Relaxed structures from a DFT study of SiH2Cl2 adsorbed on Si-terminated Mo3Si(110) precovered with 3.0 CO per nm²

They can include metastable forms and reference structures, such as a clean host or a free molecule. Learned potentials proposed many of the starting structures, and made any amorphous part.

A slab (C4Cl2H2Mo48O4Si25), relaxed in rev-vdW-DF2 with the first 32 atoms held:
85
Lattice="11.9807 0 0 -3.9936 11.2955 0 0 0 30" pbc="T T F"
Si 5.99 0 6
Si 9.984 1.412 6
Si 1.997 2.824 6
Si 5.99 4.236 6
Si -1.997 5.648 6
Si 1.997 7.06 6
Si 5.99 8.472 6
Si -1.997 9.884 6
Mo 0.499 0.706 6.865
Mo 3.494 0.706 6.865
Mo -0.499 3.53 6.865
Mo 8.486 3.53 6.865
Mo 4.493 6.354 6.865
Mo 7.488 6.354 6.865
Mo 0.499 9.178 6.865
Mo 3.494 9.178 6.865
Mo 7.987 0.706 7.729
Mo 5.99 2.118 7.729
Mo 3.994 3.53 7.729
Mo 1.997 4.942 7.729
Mo 0 6.354 7.729
Mo -1.997 7.766 7.729
Mo 7.987 9.178 7.729
Mo 5.99 10.589 7.729
Mo 1.498 2.118 8.594
Mo 10.483 2.118 8.594
Mo 6.489 4.942 8.594
Mo 9.485 4.942 8.594
Mo 2.496 7.766 8.594
Mo 5.491 7.766 8.594
Mo -1.498 10.589 8.594
Mo 1.498 10.589 8.594
Si 0.006 0.001 9.428
Si 3.987 1.411 9.428
Si 7.982 2.828 9.431
Si -0.006 4.242 9.428
Si 3.993 5.65 9.438
Si 7.987 7.057 9.438
Si 0.006 8.465 9.428
Si 3.999 9.879 9.431
Mo 9.4 0.64 10.307
Mo 6.574 0.772 10.307
Mo 5.432 3.452 10.321
Mo 2.513 3.642 10.312
Mo 1.442 6.289 10.323
Mo -1.442 6.418 10.323
Mo -2.513 9.066 10.312
Mo 6.548 9.255 10.321
Mo 1.997 0.706 11.14
Mo 0.001 2.126 11.13
Mo 9.963 3.523 11.149
Mo 2.017 9.184 11.149
Mo -0.001 10.582 11.13
Mo 7.977 4.934 11.164
Mo 5.99 6.354 11.159
Mo 4.004 7.773 11.164
Mo 4.408 2.002 12.035
Mo 7.573 10.706 12.035
Mo 0.387 4.798 12.235
Mo -0.388 7.909 12.235
Mo 7.563 2.193 12.276
Mo 3.595 5.057 12.279
Mo 8.385 7.65 12.279
Mo 4.417 10.514 12.276
Si 5.971 0.055 12.634
Si 10.003 1.357 12.634
Si 2.062 2.89 12.661
Si 5.962 4.161 12.689
Si -1.962 5.718 12.669
Si 1.962 6.989 12.669
Si 6.019 8.547 12.689
Si -2.062 9.818 12.662
H 7.437 2.283 14.092
H 4.543 10.425 14.092
C 0.376 4.77 14.261
C 3.617 4.938 14.303
C 8.361 7.769 14.303
C -0.378 7.932 14.262
Si 7.987 0.706 14.368
O 0.36 4.737 15.416
O -0.365 7.962 15.416
O 3.633 4.901 15.457
O 8.343 7.806 15.457
Cl 6.457 0.2 15.717
Cl 9.517 1.214 15.716

A slab (C4Cl2H2Mo48O4Si25), relaxed in rev-vdW-DF2 with the first 32 atoms held:
85
Lattice="11.9807 0 0 -3.9936 11.2955 0 0 0 30" pbc="T T F"
Si 5.99 0 6
Si 9.984 1.412 6
Si 1.997 2.824 6
Si 5.99 4.236 6
Si -1.997 5.648 6
Si 1.997 7.06 6
Si 5.99 8.472 6
Si -1.997 9.884 6
Mo 0.499 0.706 6.865
Mo 3.494 0.706 6.865
Mo -0.499 3.53 6.865
Mo 8.486 3.53 6.865
Mo 4.493 6.354 6.865
Mo 7.488 6.354 6.865
Mo 0.499 9.178 6.865
Mo 3.494 9.178 6.865
Mo 7.987 0.706 7.729
Mo 5.99 2.118 7.729
Mo 3.994 3.53 7.729
Mo 1.997 4.942 7.729
Mo 0 6.354 7.729
Mo -1.997 7.766 7.729
Mo 7.987 9.178 7.729
Mo 5.99 10.589 7.729
Mo 1.498 2.118 8.594
Mo 10.483 2.118 8.594
Mo 6.489 4.942 8.594
Mo 9.485 4.942 8.594
Mo 2.496 7.766 8.594
Mo 5.491 7.766 8.594
Mo -1.498 10.589 8.594
Mo 1.498 10.589 8.594
Si 0.005 0.003 9.428
Si 3.997 1.416 9.434
Si 7.988 2.827 9.426
Si 0.003 4.245 9.437
Si 4 5.655 9.435
Si 7.987 7.06 9.44
Si 0.003 8.471 9.421
Si 3.994 9.885 9.439
Mo 9.393 0.646 10.306
Mo 6.543 0.787 10.324
Mo 5.472 3.426 10.316
Mo 2.553 3.614 10.317
Mo 1.409 6.305 10.317
Mo -1.448 6.419 10.322
Mo -2.512 9.067 10.309
Mo 6.545 9.258 10.318
Mo 2.002 0.704 11.14
Mo 0.008 2.131 11.128
Mo -0.005 10.589 11.136
Mo 9.975 3.531 11.153
Mo 7.985 4.936 11.16
Mo 5.997 6.353 11.154
Mo 3.997 7.778 11.158
Mo 2.01 9.189 11.15
Mo 3.587 5.063 12.038
Mo 7.572 10.703 12.037
Mo -0.39 7.919 12.222
Mo 4.387 2.004 12.27
Mo 7.586 2.205 12.259
Mo 0.416 4.817 12.275
Mo 8.387 7.646 12.272
Mo 4.418 10.515 12.279
Si 10.018 1.361 12.626
Si 5.973 0.043 12.653
Si 2.023 2.878 12.663
Si 5.936 4.156 12.68
Si -1.949 5.718 12.674
Si 1.967 6.976 12.672
Si 6.021 8.55 12.684
Si -2.066 9.821 12.663
H 7.46 2.271 14.085
H 4.609 10.412 14.077
C -0.338 7.995 14.248
C 4.295 2.237 14.281
C 0.499 4.852 14.301
C 8.393 7.739 14.297
Si 8.048 0.704 14.356
O 4.228 2.357 15.428
O -0.293 8.063 15.4
O 0.518 4.858 15.456
O 8.392 7.761 15.452
Cl 9.615 1.251 15.656
Cl 6.6 0.141 15.761

A slab (C4Cl2H2Mo48O4Si25), relaxed in rev-vdW-DF2 with the first 32 atoms held:
85
Lattice="11.9807 0 0 -3.9936 11.2955 0 0 0 30" pbc="T T F"
Si 5.99 0 6
Si 9.984 1.412 6
Si 1.997 2.824 6
Si 5.99 4.236 6
Si -1.997 5.648 6
Si 1.997 7.06 6
Si 5.99 8.472 6
Si -1.997 9.884 6
Mo 0.499 0.706 6.865
Mo 3.494 0.706 6.865
Mo -0.499 3.53 6.865
Mo 8.486 3.53 6.865
Mo 4.493 6.354 6.865
Mo 7.488 6.354 6.865
Mo 0.499 9.178 6.865
Mo 3.494 9.178 6.865
Mo 7.987 0.706 7.729
Mo 5.99 2.118 7.729
Mo 3.994 3.53 7.729
Mo 1.997 4.942 7.729
Mo 0 6.354 7.729
Mo -1.997 7.766 7.729
Mo 7.987 9.178 7.729
Mo 5.99 10.589 7.729
Mo 1.498 2.118 8.594
Mo 10.483 2.118 8.594
Mo 6.489 4.942 8.594
Mo 9.485 4.942 8.594
Mo 2.496 7.766 8.594
Mo 5.491 7.766 8.594
Mo -1.498 10.589 8.594
Mo 1.498 10.589 8.594
Si 0.006 0.001 9.428
Si 3.987 1.411 9.428
Si 7.982 2.828 9.43
Si -0.006 4.242 9.428
Si 3.994 5.65 9.439
Si 7.987 7.057 9.439
Si 0.006 8.466 9.428
Si 3.999 9.879 9.43
Mo 9.4 0.639 10.307
Mo 6.574 0.772 10.307
Mo 5.432 3.453 10.322
Mo 2.513 3.642 10.312
Mo 1.442 6.29 10.323
Mo -1.442 6.418 10.323
Mo -2.513 9.066 10.312
Mo 6.549 9.255 10.322
Mo 1.997 0.706 11.141
Mo 0.001 2.125 11.13
Mo 9.962 3.522 11.149
Mo 2.018 9.186 11.149
Mo -0.001 10.582 11.13
Mo 7.976 4.933 11.164
Mo 5.99 6.354 11.161
Mo 4.005 7.774 11.164
Mo 4.408 2.002 12.035
Mo 7.573 10.705 12.035
Mo 0.385 4.797 12.234
Mo -0.385 7.91 12.234
Mo 7.563 2.193 12.276
Mo 3.592 5.058 12.28
Mo 8.389 7.649 12.28
Mo 4.418 10.514 12.276
Si 5.972 0.055 12.634
Si 10.002 1.357 12.634
Si 2.062 2.89 12.661
Si 5.959 4.161 12.691
Si -1.963 5.717 12.667
Si 1.963 6.99 12.667
Si 6.021 8.547 12.691
Si -2.062 9.817 12.662
H 7.437 2.282 14.092
H 4.543 10.424 14.092
C 0.346 4.763 14.26
C 3.584 4.954 14.305
C 8.397 7.754 14.305
C -0.345 7.942 14.26
Si 7.987 0.706 14.368
O 0.311 4.723 15.414
O -0.311 7.981 15.414
O 3.582 4.927 15.459
O 8.399 7.781 15.459
Cl 6.458 0.197 15.716
Cl 9.517 1.215 15.716

A slab (C4Cl2H2Mo48O4Si25), relaxed in rev-vdW-DF2 with the first 32 atoms held:
85
Lattice="11.9807 0 0 -3.9936 11.2955 0 0 0 30" pbc="T T F"
Si 5.99 0 6
Si 9.984 1.412 6
Si 1.997 2.824 6
Si 5.99 4.236 6
Si -1.997 5.648 6
Si 1.997 7.06 6
Si 5.99 8.472 6
Si -1.997 9.884 6
Mo 0.499 0.706 6.865
Mo 3.494 0.706 6.865
Mo -0.499 3.53 6.865
Mo 8.486 3.53 6.865
Mo 4.493 6.354 6.865
Mo 7.488 6.354 6.865
Mo 0.499 9.178 6.865
Mo 3.494 9.178 6.865
Mo 7.987 0.706 7.729
Mo 5.99 2.118 7.729
Mo 3.994 3.53 7.729
Mo 1.997 4.942 7.729
Mo 0 6.354 7.729
Mo -1.997 7.766 7.729
Mo 7.987 9.178 7.729
Mo 5.99 10.589 7.729
Mo 1.498 2.118 8.594
Mo 10.483 2.118 8.594
Mo 6.489 4.942 8.594
Mo 9.485 4.942 8.594
Mo 2.496 7.766 8.594
Mo 5.491 7.766 8.594
Mo -1.498 10.589 8.594
Mo 1.498 10.589 8.594
Si 3.987 1.415 9.426
Si 7.995 2.821 9.446
Si -0.004 4.233 9.422
Si 3.996 5.645 9.446
Si 7.985 7.056 9.427
Si 0 8.466 9.435
Si 3.993 9.881 9.426
Si 7.982 11.293 9.436
Mo 9.427 0.62 10.336
Mo 6.575 0.77 10.297
Mo 5.446 3.446 10.333
Mo 2.511 3.639 10.311
Mo 1.452 6.287 10.323
Mo -1.401 6.405 10.312
Mo -2.551 9.095 10.317
Mo 6.518 9.275 10.312
Mo 1.983 0.706 11.142
Mo -0.008 2.111 11.139
Mo 9.973 3.522 11.148
Mo 8.001 4.946 11.124
Mo 5.992 6.364 11.149
Mo -0.008 10.578 11.129
Mo 3.998 7.774 11.164
Mo 2.003 9.184 11.152
Mo 4.373 1.982 12.017
Mo 8.41 7.65 12.043
Mo 0.391 4.794 12.227
Mo 4.38 10.451 12.186
Mo 7.557 2.186 12.33
Mo 3.588 5.055 12.289
Mo -0.414 7.898 12.269
Mo 7.575 10.719 12.281
Si 5.974 0.088 12.624
Si 9.957 1.378 12.677
Si 2.05 2.885 12.665
Si 5.956 4.207 12.654
Si -1.967 5.73 12.668
Si 1.95 6.993 12.674
Si 6.072 8.543 12.666
Si -2.039 9.834 12.669
H 6.931 3.273 13.718
C 0.345 4.747 14.252
C 3.587 4.914 14.311
C -0.518 7.877 14.294
C 7.556 10.619 14.304
Si 7.702 1.366 14.692
Cl 4.19 10.487 14.789
O 0.305 4.699 15.405
O -0.552 7.877 15.449
O 3.593 4.863 15.464
O 7.566 10.588 15.459
H 8.761 1.838 15.634
Cl 5.981 1.448 15.895

A slab (C4Cl2H2Mo48O4Si25), relaxed in rev-vdW-DF2 with the first 32 atoms held:
85
Lattice="11.9807 0 0 -3.9936 11.2955 0 0 0 30" pbc="T T F"
Si 5.99 0 6
Si 9.984 1.412 6
Si 1.997 2.824 6
Si 5.99 4.236 6
Si -1.997 5.648 6
Si 1.997 7.06 6
Si 5.99 8.472 6
Si -1.997 9.884 6
Mo 0.499 0.706 6.865
Mo 3.494 0.706 6.865
Mo -0.499 3.53 6.865
Mo 8.486 3.53 6.865
Mo 4.493 6.354 6.865
Mo 7.488 6.354 6.865
Mo 0.499 9.178 6.865
Mo 3.494 9.178 6.865
Mo 7.987 0.706 7.729
Mo 5.99 2.118 7.729
Mo 3.994 3.53 7.729
Mo 1.997 4.942 7.729
Mo 0 6.354 7.729
Mo -1.997 7.766 7.729
Mo 7.987 9.178 7.729
Mo 5.99 10.589 7.729
Mo 1.498 2.118 8.594
Mo 10.483 2.118 8.594
Mo 6.489 4.942 8.594
Mo 9.485 4.942 8.594
Mo 2.496 7.766 8.594
Mo 5.491 7.766 8.594
Mo -1.498 10.589 8.594
Mo 1.498 10.589 8.594
Si 0 0.006 9.418
Si 3.996 1.414 9.434
Si 7.981 2.83 9.434
Si 0.005 4.242 9.435
Si 4.005 5.649 9.431
Si 7.986 7.059 9.435
Si 0.01 8.468 9.421
Si 3.99 9.886 9.438
Mo 9.388 0.648 10.304
Mo 6.533 0.794 10.326
Mo 5.441 3.457 10.325
Mo 2.557 3.601 10.317
Mo 1.482 6.251 10.316
Mo -1.438 6.422 10.323
Mo -2.555 9.081 10.303
Mo 6.538 9.261 10.32
Mo 1.992 0.697 11.134
Mo 0.005 2.128 11.133
Mo 9.974 3.532 11.149
Mo -0.017 10.575 11.13
Mo 7.987 4.946 11.163
Mo 6.004 6.366 11.16
Mo 4.008 7.777 11.155
Mo 2.01 9.174 11.153
Mo -0.413 7.878 12.033
Mo 7.568 10.706 12.03
Mo 4.378 1.976 12.244
Mo 3.613 5.09 12.237
Mo 7.578 2.201 12.277
Mo 0.403 4.823 12.274
Mo 8.403 7.66 12.295
Mo 4.417 10.512 12.274
Si 5.975 0.03 12.645
Si 10.009 1.363 12.622
Si 2.032 2.898 12.654
Si 5.959 4.149 12.676
Si -1.968 5.702 12.683
Si 1.933 6.996 12.668
Si 6.026 8.548 12.692
Si -2.05 9.806 12.66
H 7.456 2.248 14.102
H 4.621 10.397 14.07
C 4.277 2.088 14.263
C 0.374 4.944 14.298
C 3.611 5.184 14.26
C 8.492 7.79 14.32
Si 8.057 0.686 14.361
O 4.192 2.148 15.413
O 3.627 5.259 15.413
O 0.358 4.983 15.452
O 8.523 7.838 15.473
Cl 9.63 1.233 15.653
Cl 6.626 0.105 15.772

A slab (C4Cl2H2Mo48O4Si25), relaxed in rev-vdW-DF2 with the first 32 atoms held:
85
Lattice="11.9807 0 0 -3.9936 11.2955 0 0 0 30" pbc="T T F"
Si 5.99 0 6
Si 9.984 1.412 6
Si 1.997 2.824 6
Si 5.99 4.236 6
Si -1.997 5.648 6
Si 1.997 7.06 6
Si 5.99 8.472 6
Si -1.997 9.884 6
Mo 0.499 0.706 6.865
Mo 3.494 0.706 6.865
Mo -0.499 3.53 6.865
Mo 8.486 3.53 6.865
Mo 4.493 6.354 6.865
Mo 7.488 6.354 6.865
Mo 0.499 9.178 6.865
Mo 3.494 9.178 6.865
Mo 7.987 0.706 7.729
Mo 5.99 2.118 7.729
Mo 3.994 3.53 7.729
Mo 1.997 4.942 7.729
Mo 0 6.354 7.729
Mo -1.997 7.766 7.729
Mo 7.987 9.178 7.729
Mo 5.99 10.589 7.729
Mo 1.498 2.118 8.594
Mo 10.483 2.118 8.594
Mo 6.489 4.942 8.594
Mo 9.485 4.942 8.594
Mo 2.496 7.766 8.594
Mo 5.491 7.766 8.594
Mo -1.498 10.589 8.594
Mo 1.498 10.589 8.594
Si -0.003 0.014 9.429
Si 3.995 1.402 9.439
Si 7.986 2.833 9.439
Si 0.004 4.222 9.428
Si 4.004 5.644 9.438
Si 7.975 7.058 9.425
Si 0.013 8.475 9.425
Si 3.984 9.888 9.438
Mo 9.388 0.657 10.314
Mo 6.529 0.781 10.32
Mo 5.451 3.454 10.319
Mo 2.593 3.578 10.312
Mo 1.471 6.245 10.318
Mo -1.431 6.446 10.309
Mo -2.562 9.086 10.314
Mo 6.516 9.287 10.315
Mo 1.988 0.683 11.15
Mo 9.994 3.553 11.149
Mo 3.995 7.767 11.15
Mo 0.001 2.118 11.157
Mo 8.006 4.975 11.152
Mo 6.002 6.377 11.161
Mo 1.988 9.158 11.161
Mo -0.018 10.559 11.153
Mo 0.438 4.848 12.069
Mo 8.443 7.717 12.118
Mo -0.456 7.812 12.114
Mo 7.547 10.68 12.069
Mo 4.398 1.971 12.241
Mo 7.588 2.269 12.236
Mo 3.589 5.073 12.263
Mo 4.396 10.46 12.268
Si 6.031 0.055 12.663
Si 9.942 1.332 12.661
Si 2.042 2.903 12.662
Si 5.95 4.186 12.66
Si -1.947 5.717 12.684
Si 1.945 7.001 12.687
Si 6.041 8.532 12.685
Si -2.045 9.813 12.691
C 4.404 1.988 14.262
C 7.616 2.291 14.252
C 3.47 5.071 14.277
C 4.492 10.474 14.289
H 6.336 4.86 15.014
O 4.405 1.995 15.419
O 7.639 2.327 15.41
O 3.437 5.074 15.435
O 4.522 10.475 15.445
Cl 8.859 5.792 16.051
Cl 5.976 7.517 16.08
Si 6.809 5.637 16.194
H 6.459 5.031 17.497

A slab (C4Cl2H2Mo48O4Si25), relaxed in rev-vdW-DF2 with the first 32 atoms held:
85
Lattice="11.9807 0 0 -3.9936 11.2955 0 0 0 27.5" pbc="T T F"
Si 5.99 0 6
Si 9.984 1.412 6
Si 1.997 2.824 6
Si 5.99 4.236 6
Si -1.997 5.648 6
Si 1.997 7.06 6
Si 5.99 8.472 6
Si -1.997 9.884 6
Mo 0.499 0.706 6.865
Mo 3.494 0.706 6.865
Mo -0.499 3.53 6.865
Mo 8.486 3.53 6.865
Mo 4.493 6.354 6.865
Mo 7.488 6.354 6.865
Mo 0.499 9.178 6.865
Mo 3.494 9.178 6.865
Mo 7.987 0.706 7.729
Mo 5.99 2.118 7.729
Mo 3.994 3.53 7.729
Mo 1.997 4.942 7.729
Mo 0 6.354 7.729
Mo -1.997 7.766 7.729
Mo 7.987 9.178 7.729
Mo 5.99 10.589 7.729
Mo 1.498 2.118 8.594
Mo 10.483 2.118 8.594
Mo 6.489 4.942 8.594
Mo 9.485 4.942 8.594
Mo 2.496 7.766 8.594
Mo 5.491 7.766 8.594
Mo -1.498 10.589 8.594
Mo 1.498 10.589 8.594
Si -0.003 0.011 9.428
Si 3.996 1.404 9.44
Si 7.985 2.832 9.439
Si 0.003 4.222 9.427
Si 4.003 5.643 9.438
Si 7.975 7.058 9.425
Si 0.012 8.474 9.422
Si 3.987 9.889 9.437
Mo 9.39 0.658 10.313
Mo 6.53 0.779 10.321
Mo 5.452 3.456 10.324
Mo 2.592 3.579 10.314
Mo 1.472 6.245 10.318
Mo -1.431 6.447 10.313
Mo -2.561 9.086 10.315
Mo 6.514 9.287 10.317
Mo 9.996 3.554 11.148
Mo 1.986 0.682 11.151
Mo -0.001 2.115 11.157
Mo 8.004 4.975 11.151
Mo 6.001 6.376 11.164
Mo 3.995 7.766 11.151
Mo 1.987 9.155 11.161
Mo -0.016 10.556 11.152
Mo 0.438 4.845 12.069
Mo 8.44 7.723 12.12
Mo -0.453 7.812 12.122
Mo 7.546 10.685 12.074
Mo 4.396 1.967 12.239
Mo 7.588 2.266 12.235
Mo 3.591 5.069 12.27
Mo 4.396 10.455 12.266
Si 6.032 0.053 12.663
Si 9.938 1.326 12.664
Si 2.041 2.904 12.661
Si 5.948 4.18 12.669
Si -1.949 5.719 12.686
Si 1.947 6.996 12.687
Si 6.045 8.535 12.694
Si -2.046 9.809 12.694
C 4.386 1.959 14.263
C 7.63 2.27 14.258
C 3.462 5.058 14.29
C 4.477 10.436 14.284
O 4.373 1.945 15.419
O 7.662 2.269 15.414
O 3.409 5.057 15.445
O 4.488 10.418 15.441
Cl 5.967 7.359 16.137
Cl 7.625 10.136 17.059
Si 6.447 8.59 17.722
H 5.196 9.135 18.295
H 7.231 7.794 18.689

A slab (C4Mo48O4Si24), relaxed in rev-vdW-DF2 with the first 32 atoms held:
80
Lattice="11.9807 0 0 -3.9936 11.2955 0 0 0 30" pbc="T T F"
Si 5.99 0 6
Si 9.984 1.412 6
Si 1.997 2.824 6
Si 5.99 4.236 6
Si -1.997 5.648 6
Si 1.997 7.06 6
Si 5.99 8.472 6
Si -1.997 9.884 6
Mo 0.499 0.706 6.865
Mo 3.494 0.706 6.865
Mo -0.499 3.53 6.865
Mo 8.486 3.53 6.865
Mo 4.493 6.354 6.865
Mo 7.488 6.354 6.865
Mo 0.499 9.178 6.865
Mo 3.494 9.178 6.865
Mo 7.987 0.706 7.729
Mo 5.99 2.118 7.729
Mo 3.994 3.53 7.729
Mo 1.997 4.942 7.729
Mo 0 6.354 7.729
Mo -1.997 7.766 7.729
Mo 7.987 9.178 7.729
Mo 5.99 10.589 7.729
Mo 1.498 2.118 8.594
Mo 10.483 2.118 8.594
Mo 6.489 4.942 8.594
Mo 9.485 4.942 8.594
Mo 2.496 7.766 8.594
Mo 5.491 7.766 8.594
Mo -1.498 10.589 8.594
Mo 1.498 10.589 8.594
Si 0.014 0.001 9.428
Si 3.979 1.411 9.428
Si 7.985 2.836 9.425
Si -0.009 4.234 9.438
Si 3.986 5.655 9.437
Si 7.995 7.052 9.437
Si 0.009 8.473 9.438
Si 3.996 9.871 9.425
Mo 9.42 0.613 10.312
Mo 6.554 0.799 10.312
Mo 5.397 3.468 10.317
Mo 2.51 3.638 10.313
Mo 1.44 6.29 10.32
Mo -1.44 6.417 10.32
Mo -2.51 9.07 10.313
Mo 6.584 9.239 10.317
Mo -0.017 2.102 11.149
Mo 5.99 6.354 11.149
Mo 0.018 10.606 11.149
Mo 1.997 0.706 11.157
Mo 9.961 3.503 11.151
Mo 7.971 4.926 11.16
Mo 4.01 7.782 11.16
Mo 2.02 9.204 11.151
Mo 4.425 2.029 12.069
Mo 7.52 2.176 12.115
Mo 4.461 10.531 12.115
Mo 7.556 10.678 12.069
Mo 0.389 4.798 12.236
Mo -0.389 7.909 12.236
Mo 3.585 5.078 12.265
Mo 8.396 7.63 12.265
Si 6.04 0.068 12.687
Si 9.934 1.344 12.687
Si 2.059 2.893 12.661
Si 5.95 4.166 12.685
Si -1.958 5.705 12.661
Si 1.959 7.002 12.661
Si 6.031 8.541 12.685
Si -2.058 9.814 12.661
C 0.378 4.774 14.26
C 3.622 4.989 14.288
C 8.36 7.718 14.288
C -0.377 7.933 14.259
O 0.362 4.743 15.415
O 3.646 4.968 15.444
O 8.336 7.74 15.444
O -0.36 7.964 15.415
